r2SCAN+rVV10 on rescaled r2SCAN geometries gives Ar migration by the interstitial mechanism in RuAl [Pm-3m] (remark: not checked against measurements; the small cell strains the interstitial, raising its energy; the small cell strains the saddle, raising its energy; the barrier differs much at the rougher settings that chose the path) a 3D migration energy barrier Em without zero-point correction of 0.08 eV and an activation energy for three-dimensional migration including r2SCAN zero-point energy of 0.07 eV.